{"compound": "β-Si3N4(0001) with 6.0 NH2/nm² and 6.0 NH/nm²", "system": "band of the Si-N stretch of NH2 bonded to Hf and Si (the higher in wavenumber of 2 such; one mode per cell) at the reacting site before the step N-HfCl2(NH2)* + NH3 → N-HfCl(NH2)2* + HCl (earlier: HfCl4 binds at N-H and loses Cl as HCl, then NH3 replaces the grafted group's Cl with NH2, releasing HCl), 1.5 nm² cell", "method": "rev-vdW-DF2", "remark": "not checked against measurements", "IR intensity per cell from the dynamic dipole normal to the surface [km/mol]": 94}
{"compound": "the reaction RhCl3* → RhCl2* + Cl* on Rh(111) precovered with 9.9 O per nm²", "system": "1.01 nm² cell", "method": "rev-vdW-DF2", "remark": "this method missed its lab check on clean surfaces' barriers; the layer rearranges into a higher form than its reference, and a lower one may exist; the search may have missed a lower arrangement of the layer", "Ea from the adsorbed reactant [eV]": 0.63, "reverse Ea relative to isolated adsorbed products [eV]": 0.26, "ETS − E(gas-phase reactant) [eV]": -1.85}
{"compound": "non-crystalline Na2Si2O5", "system": "reaction Na-O + H2 → Na-H + H-O of one molecule with one Na-O bond, at one 2.24 Å bond picked as typical, with the attacked Na bonded to 5 O, and the leaving O to 1 Si and 3 Na at angles of 86°, 116° and 120° to the bond, at the transition state", "method": "r²SCAN+rVV10", "remark": "a learned potential made the glass; other bonds change too; the attacked bond doesn't fully break", "distance between the attacked Na and the leaving O [angstrom]": 2.31, "distance from the molecule-derived attacking H to the attacked Na site [angstrom]": 2.25, "distance between the molecule's attacking and transferred hydrogen atoms [angstrom]": 1.11, "r(leaving O···transferred H) [angstrom]": 1.16}
{"compound": "surface step MoF5* + H* → MoF4* + HF* on the Si-terminated Mo3Si(110) surface carrying 14.8 preadsorbed H per nm²", "system": "1.35 nm² cell", "method": "optB88-vdW//rev-vdW-DF2", "remark": "the same calculation in rev-vdW-DF2 missed its lab check on clean surfaces' barriers; the layer rearranges into a higher form than its reference, and a lower one may exist; only an estimate, as no saddle converged", "change in transition-state energy from the clean surface, with both energies relative to the gas [eV]": 1.10}
{"compound": "HfHCp(NH) adsorbed on Hf/N-terminated HfN(100)", "method": "rev-vdW-DF2", "remark": "this method missed its lab check", "formation energy (reference phases: Hf(s), CH4(g), NH3(g), H2(g)) [eV]": 1.89}
{"compound": "beta-gallium sesquioxide", "space_group": "C2/m, monoclinic", "system": "nearest-neighbor S_O–V_Ga pair, on the Ga site with 4 O neighbours at a mean 1.84 Å and the O site with 4 Ga neighbours at a mean 2.01 Å, net spin 1 μB at charge +2 and 0 μB at charge +1, in a metastable form at charge +2 and +1", "method": "HISS", "remark": "it has rearranged away from the named sites; one charge is never the lowest (negative U); the same atoms are lower as another defect; this method missed its lab check", "(+/2+) charge transition level above the VBM [eV]": 2.29, "(+/2+) charge transition level below the CBM [eV]": 3.10}
{"compound": "the aqueous cleavage of the Sn-N bond of Sn(OH)3-NHSn(OH)3 (a cluster model of the oxidised surface of a nitride of Sn) by H2O2 (keeping its O-O bond)", "system": "3 further explicit waters, etchant at 1 mol/L, an alternative to the lowest path found, a path on which the metal first binds the new group", "method": "ωB97M-V/C-PCM//B3LYP-D4", "remark": "this method missed its lab check; rough, as a constrained structure stands in for a saddle; the metal has fewer neighbors than in many solids, so may react far more easily than its film; the metal may hold too few waters; ωB97M-V's barriers on metals are below measured ones; forms with a further bridge, which can be much lower, were left out", "maximum Gibbs energy rise from the reactants or any minimum to a later transition state at 25 °C [kJ mol⁻¹]": 68.2}
{"compound": "a-InZnO (In:Zn = 1:5)", "system": "O atom (bonded to 1 In and 3 Zn at 1.97 to 2.14 Å), defect-free, quenched sample 4", "method": "r2SCAN", "remark": "such values missed their lab check; a learned potential made the glass", "nuclear quadrupole coupling constant C_Q of ¹⁷O [MHz]": 3.87, "quadrupolar asymmetry parameter ηQ": 0.35}
{"compound": "reaction Si2Cl6* → SiCl2SiCl3* + Cl* on Si-terminated IrSi(011) (axes b < a < c) precovered with 2.5 CH2CHCH2 per nm²", "system": "1.57 nm² cell", "method": "RPBE//rev-vdW-DF2", "remark": "the barrier may be too high, as the path starts above the reactants' lowest state; the reactant is unbound in this method, so this means little", "Ea from the adsorbed reactant [eV]": 1.83}
{"compound": "cubic boron nitride", "system": "nearest-neighbor S_N–V_N pair, charge +1, spin 1/2, about Cs symmetry, nucleus: B with 3 N at 1.54 to 1.66 Å and 1 B at 2.00 Å, 2.71 Å from the atom with the most spin", "method": "DD-PBE0 on HSE06 geometries", "remark": "a lower, rearranged state exists", "isotropic hyperfine parameter a for ¹¹B [MHz]": 66.7, "¹¹B anisotropic hyperfine constant b (A∥ = a + 2b) [MHz]": 9.47, "¹¹B nuclear quadrupole coupling eQV_zz/h [MHz]": 0.78, "Voronoi spin population of the atom [electrons]": 0.104}
{"compound": "reaction Al(CH3)2Cl* → Al(CH3)Cl* + CH3* on Al/Co-terminated CoAl(110) precovered with 6.6 CH3 per nm²", "system": "0.91 nm² cell", "method": "harmonic transition-state theory on optB88-vdW//rev-vdW-DF2", "remark": "the same calculation in rev-vdW-DF2 missed its lab check on clean surfaces' barriers; the layer rearranges into a higher form than its reference, and a lower one may exist; an adsorbed state may be short-lived; the barrier may be too high, as the path starts above the reactants' lowest state; the saddle has no imaginary mode on a rigid slab; may be too fast, as any rise to the separated fragments isn't counted", "log10(kf/s⁻¹) at 200 °C": 1.5, "log10(kf/s⁻¹) at 300 °C": 3.4, "log10(kf/s⁻¹) at 400 °C": 4.8}
{"compound": "alpha-quartz GeO2", "space_group": "P3121", "system": "Al on Ge's site next to F on O's site, charge +1, spin 1/2, about C1 symmetry, nucleus: Al with 3 O at 1.68 to 1.82 Å and 1 F at 1.77 Å, part of the defect, 1.82 Å from the atom with the most spin", "method": "r²SCAN on HSE06 geometries", "remark": "HSE06, which gave the structure, may spread the hole too far; the isotropic part lacks core polarization", "²⁷Al Fermi contact coupling A_iso [MHz]": -31.7, "b(²⁷Al) = (A∥ − A_iso)/2 [MHz]": 0.64}
{"compound": "amorphous Hf2Si2O5N2", "system": "reaction Si-N + HCl → Si-Cl + H-N of one molecule with one Si-N bond, at one 1.75 Å bond picked for a low transition state, with the attacked Si bonded to 2 O and 2 N, and the leaving N to 3 Si at angles of 110° and 120° to the bond, before the molecule comes", "method": "r²SCAN+rVV10", "remark": "a learned potential made the glass", "atoms-in-molecules (AIM) charge on the Si undergoing attack [e]": 3.15, "q_Bader(leaving N) [e]": -2.30}
{"compound": "a shorted capacitor of polar (Pca21) Hf0.5Zr0.5O2 (001) on Ti-ended TiN(111) and under Ta-ended TaN(111)", "system": "8 cation planes thick, ordered alloy, rock-salt TiN and rock-salt TaN strained to fit the film, abrupt single-domain model, polarization counted from cubic fluorite", "method": "LDA on r²SCAN+rVV10 geometries", "remark": "not checked against measurements; an electrode reconstructed; such voltages were far off in lab checks, mostly with the wrong sign", "built-in voltage Vbi (top minus bottom electron barrier, D = 0) [V]": 0.61}
{"compound": "a-GaZnO (Ga:Zn = 5:1)", "system": "Zn atom (bonded to 4 O; 3.30 Å from the defect) at an O vacancy (charge +2; the missing O was bonded to 2 Ga and 1 Zn; nearest metals Zn at 2.2 Å, Ga at 2.4 Å, Ga at 2.9 Å, Zn at 3.3 Å and Ga at 3.3 Å)", "method": "LAK on r²SCAN geometries", "remark": "such values missed their lab check; a learned potential made the glass; includes a lasting rearrangement of the glass", "C_Q(⁶⁷Zn) [MHz]": 34.5}
{"compound": "isolated system of one neutral lutetium atom and one neutral tantalum atom", "system": "lowest electronic state found, classical scattering by the repulsive part of the potential, by centre-of-mass energy", "method": "scalar-relativistic LDA", "remark": "not checked against measurements", "transport cross section at 100 eV [Å²]": 4.96, "transport cross section at 300 eV [Å²]": 3.36, "transport cross section at 1000 eV [Å²]": 2.06, "transport cross section at 3000 eV [Å²]": 1.23}
{"compound": "Si vacancy near the Ge/Si(001) interface with the Ge pseudomorphic", "system": "2.1 Å into the Si from interface 1, at a site bonded to 4 Si", "method": "HISS", "remark": "one site in one model; shallow levels aren't counted; the defect moves or rebonds away from this site; a nearby site is lower", "stable charge state q for EF = EV (Ge) [e]": -1, "stable charge q with the Fermi energy at the bottom of the Ge conduction band [e]": -2}
{"compound": "reaction Ru(cymene)(tmm)* → Ru(CH2C(CH)CH2)(cymene)* + H* on Ru(0001) precovered with 7.5 CO per nm²", "system": "1.59 nm² cell, cymene: p-cymene, tmm: trimethylenemethane", "method": "harmonic transition-state theory on r²SCAN+rVV10//rev-vdW-DF2", "remark": "the same calculation in rev-vdW-DF2 missed its lab check on clean surfaces' barriers; a lower path may have been missed; may be too fast, as any rise to the separated fragments isn't counted", "log10(kf/s⁻¹) at 200 °C": 10.7, "log10(kf/s⁻¹) at 300 °C": 11.1, "log10(kf/s⁻¹) at 400 °C": 11.4}
{"compound": "isolated slab with 5 metal-atom layers built from bulk P21/c Hf0.5Zr0.5O2 in the (-111) orientation", "system": "Hf and Zr in alternate planes, with 5 H2O taken up on each face per 44 Å² cell", "method": "one-shot HSE06 on r²SCAN+rVV10 orbitals and geometries", "remark": "not checked against measurements; some molecules are loosely bound and turn easily; sensitive to the arrangement of H; the k-mesh can miss a band edge", "χ (bulk CBM, lower-E_vac side) [eV]": 0.95}
{"compound": "gallium monoarsenide", "system": "Sb_Ga defect, charge +1, 1 unpaired electron", "method": "HSE06 (partly with r²SCAN force constants) + T-matrix", "remark": "not checked against measurements; the defect's scattering is probably a little low; a charged defect's resonance can depend on the cell's size; leaves out scattering by the defect's spin or reorientation; from a small supercell, whose images affect the defect strongly", "lowest frequency of resonant phonon scattering, identified from phase shifts, sharp or broad [THz]": 1.5}
{"compound": "zinc-blende InP", "space_group": "F-43m", "system": "Se on P's site next to a vacancy of In, charge -2, atom: In with 3 P at 2.55 to 2.56 Å and 1 Se at 2.65 Å, 2.6 Å from the defect", "method": "HSE06 ΔSCF on r²SCAN geometries", "remark": "such values missed their lab check, which had only other elements; one k-point can split like atoms by about 0.3 eV", "In 3d core-level binding energy shift from the defect-free crystal [eV]": -0.23}
{"compound": "gas-phase reaction SiI(CH3)2(N(CH3)2) + HI = SiI2(CH3)(N(CH3)2) + CH4", "method": "transition-state theory with Eckart tunneling on ωB97M-V//ωB97X-D3(BJ)", "remark": "this method missed its lab check on rates", "base-10 logarithm of the limiting high-pressure rate constant k∞ in cm³ molecule⁻¹ s⁻¹ at 100 °C": -37.4, "base-10 logarithm of the limiting high-pressure rate constant k∞ in cm³ molecule⁻¹ s⁻¹ at 200 °C": -32.4, "base-10 logarithm of the limiting high-pressure rate constant k∞ in cm³ molecule⁻¹ s⁻¹ at 300 °C": -29.2, "base-10 logarithm of the limiting high-pressure rate constant k∞ in cm³ molecule⁻¹ s⁻¹ at 400 °C": -26.9}
{"compound": "a-GaZnO (Ga:Zn = 1:1)", "system": "O atom (bonded to 2 Ga and 1 Zn; 3.21 Å from the defect) at an O vacancy holding two H (charge +2; as one H on metal and a hydroxyl; the missing O was bonded to 1 Ga and 2 Zn; nearest metals Ga at 1.7 Å, Zn at 2.1 Å, Zn at 2.1 Å, Zn at 2.9 Å and Zn at 3.8 Å)", "method": "LAK on r²SCAN geometries", "remark": "such values missed their lab check; a learned potential made the glass", "nuclear quadrupole coupling constant C_Q of ¹⁷O [MHz]": 4.39}
{"compound": "amorphous In-Ga oxide (In:Ga = 2:1)", "system": "Ga atom (neighbours O at 1.83, 1.89 and 1.90 Å; H at 1.53 Å; nearest metal Ga at 2.88 Å; 1.53 Å from the defect) at interstitial H (charge -1; as H on metal; nearest metals Ga at 1.5 Å, In at 2.5 Å, Ga at 2.6 Å, Ga at 3.1 Å and In at 3.4 Å)", "method": "r2SCAN", "remark": "not checked against measurements; a learned potential made the glass; usually not the lowest form at this charge; includes a lasting rearrangement of the glass; without the cell's charged background, about 0.2 eV higher per unit of positive charge; with the core hole its sign may differ", "initial-state Ga 1s core-level binding energy shift relative to the Ga average in the defect-free film [eV]": 0.10, "Ga 1s binding energy shift without final-state effects, relative to the same atom in the absence of the defect [eV]": 0.20}